{"formula": "Ga₃In₄P₇", "sg": "R3m", "case": "constrained to the In₄Ga₃As₇ lattice", "xc": "r²SCAN", "average nearest-neighbor distance ⟨d_NN⟩ [Å]": 2.520, "mean distance d_avg of the 4 nearest atoms from the P site [Å]": 2.568}
{"formula": "Ba₂SbBr", "sg": "P4/mmm", "case": "constrained to the Sr₂SbBr lattice", "xc": "r²SCAN", "average nearest-neighbor distance ⟨d_NN⟩ [Å]": 3.232, "mean distance d_avg of the 6 nearest atoms from the Ba site [Å]": 3.304}
{"formula": "Pb₆PtPdSr₂", "sg": "Amm2", "case": "constrained to the Sr₂PdPtSn₆ lattice", "xc": "r²SCAN", "average nearest-neighbor distance ⟨d_NN⟩ [Å]": 2.811, "mean first-shell distance at the Pb site [Å]": 2.661}
{"formula": "CuZrY₄", "sg": "P4/mmm", "case": "constrained to the Sc₄ZrCu lattice", "xc": "r²SCAN", "average nearest-neighbor distance ⟨d_NN⟩ [Å]": 2.989, "mean first-shell distance at the Y site [Å]": 3.155}
{"formula": "ZnInAlS4", "sg": "I-4", "case": "+3% biaxial strain in the (100) plane, other dimensions held", "xc": "r²SCAN", "average nearest-neighbor distance ⟨d_NN⟩ [Å]": 2.323, "minimum first-shell coordination distance d_min of Zn [Å]": 2.375, "longest Zn bond length in the first coordination shell [Å]": 2.376}
{"formula": "InNaAg₂I₄", "sg": "P2/m", "case": "constrained to the K₂NaInI₄ lattice", "xc": "r²SCAN", "average nearest-neighbor distance ⟨d_NN⟩ [Å]": 3.292, "mean distance d_avg of the 6 nearest atoms from the Ag site [Å]": 3.317}
{"formula": "PtV₅", "sg": "C2/m", "case": "constrained to the Ta₅Pt lattice", "xc": "r²SCAN", "average nearest-neighbor distance ⟨d_NN⟩ [Å]": 2.794, "mean first-shell distance at the V site [Å]": 2.993}
{"formula": "NbCs₂O₃F", "sg": "I4mm", "case": "constrained to the Rb₂NbO₃F lattice", "xc": "r²SCAN", "average nearest-neighbor distance ⟨d_NN⟩ [Å]": 2.209, "mean distance d_avg of the 9 nearest atoms from the Cs site [Å]": 2.963}